When Nb on the Al site in 2H delafossite AgAlO2 (1 in 8) is calculated with HSE06 hybrid DFT, the calculated occupied-unoccupied gap is 1.249 eV.